{"compound": "dissociation of adsorbed HCN into CN* and H* on Si-terminated C54 TiSi2(111)", "method": "harmonic transition-state theory on r2SCAN+rVV10//rev-vdW-DF2", "remark": "the same calculation in rev-vdW-DF2 missed its lab check on barriers; the surface itself rearranges", "common logarithm of the rate constant of the back reaction in s⁻¹ per site, at 300 °C and unit coverages": 5.9}
{"compound": "the reaction SiH4* → SiH3* + H* on Si-terminated tetragonal MoSi2(112) precovered with 4.0 N(CH3)2 per nm²", "system": "1.24 nm² cell", "method": "harmonic transition-state theory on r2SCAN+rVV10//rev-vdW-DF2", "remark": "the same calculation in rev-vdW-DF2 missed its lab check on clean surfaces' barriers; an adsorbed state may be short-lived; the saddle has no imaginary mode on a rigid slab", "common logarithm of the rate constant of the back reaction in s⁻¹ per site, at 300 °C and unit coverages": 1.0}
{"compound": "Ti(CH3)(ads) → Ti(CH2)(ads) + H(ads) on Al-terminated γ-TiAl(110)", "method": "harmonic transition-state theory on RPBE//rev-vdW-DF2", "remark": "the barrier may be too low, as DFT didn't follow the whole path", "common logarithm of the rate constant of the back reaction in s⁻¹ per site, at 300 °C and unit coverages": 5.8}
{"compound": "the reaction CH3O* → CH3* + O* on Si-terminated TaSi2(10-12)", "method": "harmonic transition-state theory on rev-vdW-DF2", "remark": "this method missed its lab check on barriers; the surface itself rearranges; a structure isn't fully relaxed", "common logarithm of the rate constant of the back reaction in s⁻¹ per site, at 300 °C and unit coverages": -8.2}
{"compound": "surface reaction Co(TMEDA)Cl2(ads) + Al(C2H5)3(ads) → Co(TMEDA)Cl(ads) + Al(C2H5)3Cl(ads) on CoAl(110) with Al/Co termination", "system": "tmeda: tetramethylethylenediamine", "method": "harmonic transition-state theory on RPBE//rev-vdW-DF2", "remark": "only an estimate, as no saddle converged", "common logarithm of the rate constant of the back reaction in s⁻¹ per site, at 300 °C and unit coverages": -0.7}
{"compound": "H-elimination step SiH2OCH(CH2N(CH3)2)(CH3)(ad) → SiHOCH(CH2N(CH3)2)(CH3)(ad) + H(ad) on the Ni/Si termination of NiSi(111)", "method": "harmonic transition-state theory on RPBE//rev-vdW-DF2", "remark": "the surface itself rearranges; the barrier may be too low, as DFT didn't follow the whole path", "common logarithm of the rate constant of the back reaction in s⁻¹ per site, at 300 °C and unit coverages": 7.7}
{"compound": "SiCl2F2(a) → SiCl2F(a) + F(a) on the Si-terminated (110) face of Mo5Si3", "method": "harmonic transition-state theory on RPBE//rev-vdW-DF2", "common logarithm of the rate constant of the back reaction in s⁻¹ per site, at 300 °C and unit coverages": 1.1, "log10 of the reactive sticking probability at 300 °C": -16.4}
{"compound": "the reaction CH3C(C)CH2* → CH2CC* + CH3* on Mo/N-terminated β-Mo2N(001)", "method": "harmonic transition-state theory on r2SCAN+rVV10//rev-vdW-DF2", "remark": "the same calculation in rev-vdW-DF2 missed its lab check on barriers; the program warned about an electronic state", "common logarithm of the rate constant of the back reaction in s⁻¹ per site, at 300 °C and unit coverages": 3.2}
{"compound": "dissociation of adsorbed BH2OH into adsorbed BHOH and H on Ru(0001)", "method": "harmonic transition-state theory on RPBE//rev-vdW-DF2", "remark": "a bond is so stretched that an adsorbate may be little more than its pieces", "common logarithm of the rate constant of the back reaction in s⁻¹ per site, at 300 °C and unit coverages": 8.7}
{"compound": "the reaction CCC* → C2* + C* on Co/Si-terminated CoSi(100)", "method": "harmonic transition-state theory on rev-vdW-DF2", "remark": "this method missed its lab check on barriers; the surface itself rearranges", "common logarithm of the rate constant of the back reaction in s⁻¹ per site, at 300 °C and unit coverages": 7.9}
{"compound": "CH3N(ads) → CH2N(ads) + H(ads) on Si-terminated PtSi(011) (axes b < a < c)", "method": "harmonic transition-state theory on RPBE//rev-vdW-DF2", "common logarithm of the rate constant of the back reaction in s⁻¹ per site, at 300 °C and unit coverages": 4.2}
{"compound": "the reaction SiH2Cl* → SiHCl* + H* on Rh(211)", "method": "harmonic transition-state theory on rev-vdW-DF2", "remark": "this method missed its lab check on barriers", "common logarithm of the rate constant of the back reaction in s⁻¹ per site, at 300 °C and unit coverages": 8.9}
{"compound": "Mo(C2H5)F5(a) → MoF5(a) + C2H5(a) on the molybdenum (110) surface", "method": "harmonic transition-state theory on rev-vdW-DF2", "remark": "this method missed its lab check on barriers; only an estimate, as no saddle converged; a reactant or product has no intact minimum", "common logarithm of the rate constant of the back reaction in s⁻¹ per site, at 300 °C and unit coverages": 1.2}
{"compound": "TiI(ads) + H(ads) → Ti(ads) + HI(ads) on Al-terminated Al3Ti(110)", "method": "harmonic transition-state theory on rev-vdW-DF2", "remark": "this method missed its lab check on barriers", "common logarithm of the rate constant of the back reaction in s⁻¹ per site, at 300 °C and unit coverages": 12.3}
{"compound": "Ir(CH2CHCH2)(CO)3(a) → Ir(CO)3(a) + CH2CHCH2(a) on the iridium (111) surface", "method": "harmonic transition-state theory on RPBE//rev-vdW-DF2", "remark": "it probably has a faster way to split", "common logarithm of the rate constant of the back reaction in s⁻¹ per site, at 300 °C and unit coverages": -3.8, "log10 of the reactive sticking probability at 300 °C": -0.8}
{"compound": "SiCl3CH3_ad → CH3_ad + SiCl3_ad on ZrSi2(021) (Si-term., c < a < b)", "method": "harmonic transition-state theory on RPBE//rev-vdW-DF2", "common logarithm of the rate constant of the back reaction in s⁻¹ per site, at 300 °C and unit coverages": -11.1, "log10 of the reactive sticking probability at 300 °C": -25.1}
{"compound": "reaction N2* → 2 N* on Si-terminated CoSi2(111) precovered with 16.1 Si per nm²", "system": "cell cross-section 1.12 nm^2", "method": "harmonic transition-state theory on optB88-vdW//rev-vdW-DF2", "remark": "the same calculation in rev-vdW-DF2 missed its lab check on clean surfaces' barriers; the surface itself rearranges; the products may have a lower form, or attract", "common logarithm of the rate constant of the back reaction in s⁻¹ per site, at 300 °C and unit coverages": 2.1}
{"compound": "the reaction Al(MeCp)I* → Al(MeCp)* + I* on Al/Sc-terminated Al3Sc(111)", "method": "harmonic transition-state theory on rev-vdW-DF2", "remark": "this method missed its lab check on barriers", "common logarithm of the rate constant of the back reaction in s⁻¹ per site, at 300 °C and unit coverages": 10.0}
{"compound": "Al(C2H5)2 + TaI5 → Al(C2H5)2I + TaI4 reaction with all species adsorbed on Al-terminated Al3Ta(110)", "method": "harmonic transition-state theory on RPBE//rev-vdW-DF2", "remark": "further bonds break past the saddle", "common logarithm of the rate constant of the back reaction in s⁻¹ per site, at 300 °C and unit coverages": -1.6}
{"compound": "surface step Al(CH3)2Cl* + IrF6* → Al(CH3)2ClF* + IrF5* on the Al/Ir-terminated (110) face of IrAl", "method": "harmonic transition-state theory on optB88-vdW//rev-vdW-DF2", "remark": "the same calculation in rev-vdW-DF2 missed its lab check on barriers; further bonds break past the saddle", "common logarithm of the rate constant of the back reaction in s⁻¹ per site, at 300 °C and unit coverages": -10.6}
{"compound": "reaction Ni(dmap)2* → Ni(CH3N(CH2)CH2CH(CH3)O)(dmap)* + H* on Ni(111)", "system": "dmap: 1-dimethylamino-2-propoxide", "method": "harmonic transition-state theory on RPBE//rev-vdW-DF2", "common logarithm of the rate constant of the back reaction in s⁻¹ per site, at 300 °C and unit coverages": 4.8, "log10 of the reactive sticking probability at 300 °C": -16.2}
{"compound": "Al(CH3)2 + RuF5 → Al(CH3)2F + RuF4 reaction with all species adsorbed on Al-terminated RuAl(100)", "method": "harmonic transition-state theory on optB88-vdW//rev-vdW-DF2", "remark": "the same calculation in rev-vdW-DF2 missed its lab check on barriers", "common logarithm of the rate constant of the back reaction in s⁻¹ per site, at 300 °C and unit coverages": -12.1}
{"compound": "reaction between adsorbed Si2H6 and one fluorine adatom yielding surface-bound SiH3SiH2 and HF on the Si-terminated (011) face of IrSi (axes chosen so that b < a < c)", "method": "harmonic transition-state theory on optB88-vdW//rev-vdW-DF2", "remark": "the same calculation in rev-vdW-DF2 missed its lab check on barriers; an adsorbate has partly split; the path may rise further; only an estimate, as no saddle converged", "common logarithm of the rate constant of the back reaction in s⁻¹ per site, at 300 °C and unit coverages": 9.3}